Simulation summary

We ran rev-vdW-DF2 on the saddle-point configuration for an inward O hop at the Si-terminated NbSi₂(10-12) surface (4.9 oxygen adatoms per square nanometer (5 per cell), all left on the surface but the most weakly bound, which is between its best surface site and its best buried site no deeper than 2.15 Å) (remark: the saddle leads to a state with another adatom moved) and found that its shortest O–Nb distance is 2.28 angstrom.